{"formula": "Au", "sg": "No. 225", "case": "vacancy-mediated jump of one Al solute atom into an adjacent vacant Au site, jump distance 2.92 Å, fractional displacement (0, 0.5, 0.5)", "xc": "PBEsol", "remark": "not checked against measurements", "migration energy Em [eV]": 0.45}
{"formula": "Ta", "sg": "Im-3m", "case": "jump of one solute Nb atom into a neighboring Ta vacancy, 2.86 Å jump with fractional vector 0.5, 0.5, 0.5", "xc": "RPBE", "remark": "not checked against measurements", "migration energy Em [eV]": 0.57}
{"formula": "Al₃Zr", "sg": "No. 139", "case": "vacancy-mediated Zr self-diffusion jump, D0_23 structure, jump vector (0, -1, 0) in fractional coordinates, jump length 4 Å", "xc": "RPBE", "remark": "not checked against measurements; may depend on the cell's size; the crystal distorts easily, so it may depend on the cell; another atom leaves its site on the way; the jump passes through an intermediate minimum", "migration energy Em [eV]": 4.99}
{"formula": "Rh", "sg": "No. 225", "case": "vacancy-mediated jump of one Ta solute atom into an adjacent vacant Rh site, jump distance 2.69 Å, fractional displacement (0, 0.5, 0.5)", "xc": "RPBE", "remark": "not checked against measurements", "migration energy Em [eV]": 1.59}
{"formula": "Ag", "sg": "No. 225", "case": "vacancy-mediated jump of one Hf solute atom into an adjacent vacant Ag site, jump distance 2.9 Å, fractional displacement (0, 0.5, 0.5)", "xc": "r2SCAN", "remark": "not checked against measurements", "migration energy Em [eV]": 0.66}
{"formula": "Ru", "sg": "No. 194", "case": "vacancy-mediated jump of one Re solute atom into an adjacent vacant Ru site, jump distance 2.64 Å, fractional displacement (0.33, 0.67, 0.5)", "xc": "r2SCAN", "remark": "not checked against measurements", "migration energy Em [eV]": 2.39}
{"formula": "Cu", "sg": "No. 225", "case": "vacancy-mediated jump of one Ti solute atom into an adjacent vacant Cu site, jump distance 2.53 Å, fractional displacement (0, 0.5, 0.5)", "xc": "RPBE", "remark": "not checked against measurements", "migration energy Em [eV]": 0.41}
{"formula": "Ir", "sg": "Fm-3m", "case": "jump of one solute Ti atom into a neighboring Ir vacancy, 2.72 Å jump with fractional vector 0, 0.5, 0.5", "xc": "r2SCAN", "remark": "not checked against measurements", "migration energy Em [eV]": 1.57}
{"formula": "Al", "sg": "No. 225", "case": "vacancy-mediated jump of one Sn solute atom into an adjacent vacant Al site, jump distance 2.83 Å, fractional displacement (0, 0.5, 0.5)", "xc": "RPBE", "remark": "not checked against measurements", "migration energy Em [eV]": 0.29}
{"formula": "Ni₅Al₃", "sg": "No. 65", "case": "vacancy-mediated Al self-diffusion jump, Al(2b) → Al(4j) jump, 2.78 Å, fractional vector (0, -0.28, 0.5), a < b", "xc": "PBEsol", "remark": "not checked against measurements", "migration energy Em [eV]": 1.03, "energy barrier for the reverse jump [eV]": 1.50}
{"formula": "Cu₃Al", "sg": "No. 59", "case": "vacancy-mediated Cu self-diffusion jump, 2.56 Å hop between equivalent Cu(4e) sites, fractional vector (-0.5, 0, -0.33), a < b", "xc": "r2SCAN", "remark": "not checked against measurements", "migration energy Em [eV]": 0.87}
{"formula": "Ta₂Si", "sg": "No. 140", "case": "vacancy-mediated Si self-diffusion jump, jump distance 2.53 Å, fractional displacement (0, 0, 0.5)", "xc": "PBEsol", "remark": "not checked against measurements", "migration energy Em [eV]": 1.38}